Within GGA-PBEsol, the (110) surface of LiNiCdIn (F-43m) (9.0 Å film) (remark: doubtful: it includes the strain energy of another functional's geometry) is found to have a surface energy γ of 1.0 J m⁻².